Computed values

[DFT (r2SCAN)] orthorhombic ScZr2P3 in Pnma, No. 62: position of the reflectivity dip = 630 nm, dip reflectance = 32 %
[DFT (r2SCAN)] BaMg2Cu in Cmcm: average volume of barium atoms by Bader partitioning = 32.2 Å^3, average volume of magnesium atoms by Bader partitioning = 17.5 Å^3, average volume of copper atoms by Bader partitioning = 42.9 Å^3
[DFT (r2SCAN)] orthorhombic NiPu2ZrS5 in Cmc2_1, No. 36: maximum spin moment within an atomic sphere = 4.78 μ_B, mean spin splitting ⟨ΔEs⟩ of the filled bands (topmost 1 eV) = 0.008 eV, average spin splitting in the lowest 1 eV of unoccupied states = 0.006 eV, maximal spin polarization P of the charge current = 11 %
[DFT (r2SCAN)] Ca2InGe in P21/m: single-crystal elastic constant C11 = 81.2 GPa, single-crystal elastic constant C12 = 23.2 GPa, single-crystal elastic constant C13 = 23.9 GPa, single-crystal elastic constant C22 = 94.3 GPa, single-crystal elastic constant C23 = 24.2 GPa, single-crystal elastic constant C33 = 68.8 GPa
[r²SCAN+rVV10] La5BiS4 in I4/mmm: Re εr at 633 nm wavelength = 1.0, imaginary relative permittivity (2nk) at 633 nm = 3.3
[DFT (r2SCAN)] tetragonal MnPd7Te2 in I4/mmm, No. 139: absolute local spin moment on Mn including SOC = 4.29 μ_B, total spin moment (SOC included) = 4.83 μB per formula unit
[DFT (r2SCAN)] rhombohedral Ti3Pd2Zn2 in R-3m, No. 166: mean net atomic charge of Ti from Bader analysis = 1.08 e, mean net atomic charge of Pd from Bader analysis = -1.32 e, mean net atomic charge of Zn from Bader analysis = -0.29 e
[r²SCAN+rVV10] monoclinic Ag5MnTe6 in C2/m, No. 12: absolute local spin moment on Mn including SOC = 4.01 μ_B, total spin moment (SOC included) = 3.60 μB per formula unit
[DFT (r2SCAN)] monoclinic La6AgIn3 in P2_1/m, No. 11: La 5d partial density of states at the Fermi level per eV per La atom = 1.01, La 4f partial density of states at the Fermi level per eV per La atom = 0.10, Ag 4d partial density of states at the Fermi level per eV per Ag atom = 0.091, In 5s partial density of states at the Fermi level per eV per In atom = 0.027, In 5p partial density of states at the Fermi level per eV per In atom = 0.37
[DFT (r2SCAN)] Zr2IrGa3 in P63/mmc: Ga–Ga nearest-neighbor distance = 2.58 Å, nearest-neighbour bond length d(Ir–Ga) = 2.60 Å, nearest-neighbour bond length d(Zr–Ga) = 3.01 Å
[r²SCAN+U+rVV10] trigonal TlMnAsI6 in P312, No. 149: electron effective mass in the ab plane = 0.86 mₑ, c-axis electron effective mass = 0.55 mₑ
[DFT (r2SCAN)] NaCaYH6 in P-6: conduction-band effective mass = 1.00 mₑ
[DFT (r2SCAN)] tetragonal SrRhPdGe2 in I-4m2, No. 119: ħω_p = 4.42 eV, r.m.s. Fermi speed = 4.96 ×10⁵ m/s, ρλ = 13.4 ×10⁻¹⁶ Ω m², minimum unscreened plasma frequency = 4.12 eV, maximum plasma energy ħω_p = 4.55 eV, ρ × λ (best axis) = 11.5 ×10⁻¹⁶ Ω m²
[r²SCAN+rVV10] trigonal WMo3Te6Se2 in P3m1, No. 156: electron density-of-states effective mass = 1.2 mₑ, effective DOS Nc (T = 300 K) = 3.3e+19 per cm³, energy offset of the second conduction band from the first = 0.91 eV, hole effective mass mh* = 0.82 mₑ, hole DOS mass mdh = 1.3 mₑ, effective density of states in the valence band at 300 K = 3.7e+19 per cm³
[r²SCAN with spin–orbit coupling] trigonal Sr2(OH)2BrCl in P3m1, No. 156: spin splitting of the valence band = 0.00 meV, conduction-electron spin splitting = 0.00 meV
[DFT (r2SCAN)] orthorhombic La3Ag3Au in Imm2, No. 44: average volume of lanthanum atoms by Bader partitioning = 25.9 Å^3, average volume of silver atoms by Bader partitioning = 27.8 Å^3, average volume of gold atoms by Bader partitioning = 27.8 Å^3
[r²SCAN+rVV10] orthorhombic RbCeCuSe3 in Cmcm, No. 63: conduction-band effective mass = 40.00 mₑ
[DFT (r2SCAN)] hexagonal Sc4GeC2S in P-6m2, No. 187: Re εr at 633 nm wavelength = 5.5, imaginary relative permittivity (2nk) at 633 nm = 14
[hybrid DFT (HSE06)] monoclinic Ba2YMoO6 in C2/m, No. 12: largest unsigned sphere-projected magnetic moment among molybdenum sites = 0.49 μ_B
[r²SCAN+U+rVV10] monoclinic Ag3MnBr6Cl2 in C2/m, No. 12: Ag 4d partial density of states at the Fermi level per eV per Ag atom = 0.60, Mn 3d partial density of states at the Fermi level per eV per Mn atom = 0.20, Br 4p partial density of states at the Fermi level per eV per Br atom = 0.68, Cl 3p partial density of states at the Fermi level per eV per Cl atom = 0.44
[DFT (r2SCAN)] monoclinic Cr3Ir7 in C2/m, No. 12: Cr 3d partial density of states at the Fermi level per eV per Cr atom = 0.62, Ir 5d partial density of states at the Fermi level per eV per Ir atom = 0.57
[r²SCAN+rVV10] TlDySiS4 in P21/m: average volume of thallium atoms by Bader partitioning = 30.1 Å^3, average volume of dysprosium atoms by Bader partitioning = 15.8 Å^3, average volume of silicon atoms by Bader partitioning = 5.3 Å^3, average volume of sulfur atoms by Bader partitioning = 29.0 Å^3
[DFT (r2SCAN)] tetragonal Sr2ScO3Cl in P4/nmm, No. 129: electron effective mass in the ab plane = 0.44 mₑ, c-axis electron effective mass = 2.4 mₑ
[DFT (r2SCAN)] ErRh2Si2 in I4/mmm: Vzz(Rh) = -1.26 ×10²¹ V/m², (Vxx − Vyy)/Vzz at the Rh site = 0.00, Vzz(Si) = 0.49 ×10²¹ V/m², (Vxx − Vyy)/Vzz at the Si site = 0.00
[DFT (r2SCAN)] rhombohedral KNaBr2 in R-3m, No. 166: band gap Eg neglecting spin-orbit coupling (r2SCAN) = 5.04 eV
[DFT (r2SCAN)] orthorhombic ScRuAl in Pnma, No. 62: ε2 at 0.5 eV excluding the intraband (Drude) term = 54, ε2 at 0.75 eV excluding the intraband (Drude) term = 39, ε2 at 1 eV excluding the intraband (Drude) term = 40, ε2 at 1.25 eV excluding the intraband (Drude) term = 32, ε2 at 1.5 eV excluding the intraband (Drude) term = 29, ε2 at 2 eV excluding the intraband (Drude) term = 22
[DFT (r2SCAN)] orthorhombic lithium hydrazinium fluoroberyllate in Pna2_1, No. 33: mh* (∥ c) = 2.2 mₑ
[DFT (r2SCAN)] rhombohedral ScMg2HfPd4 in R-3m, No. 166: intensity reflection coefficient at 450 nm = 37 %, intensity reflection coefficient at 550 nm = 38 %, intensity reflection coefficient at 633 nm = 48 %, intensity reflection coefficient at 650 nm = 54 %
[DFT (r2SCAN)] Co5NiPt4 in Pmmm: ħω_p = 5.63 eV, r.m.s. Fermi speed = 4.98 ×10⁵ m/s, ρλ = 9.90 ×10⁻¹⁶ Ω m², minimum unscreened plasma frequency = 5.06 eV, maximum plasma energy ħω_p = 6.50 eV, ρ × λ (best axis) = 6.61 ×10⁻¹⁶ Ω m²
[DFT (r2SCAN)] hexagonal Al5Si in P-62m, No. 189: average volume of aluminum atoms by Bader partitioning = 14.2 Å^3, average volume of silicon atoms by Bader partitioning = 22.5 Å^3
[r²SCAN+rVV10] orthorhombic Rb2MgGaSb2 in Ibam, No. 72: occupied Sb 5s band center relative to the Fermi level = -9.41 eV, Sb 5p PDOS per atom integrated over occupied states = 4.3, occupied Sb 5p band center relative to the Fermi level = -2.54 eV
[DFT (r2SCAN)] tetragonal La2MgO2Se2 in P-4m2, No. 115: basal-plane hole effective mass = 0.85 mₑ, mh* (∥ c) = 5.5 mₑ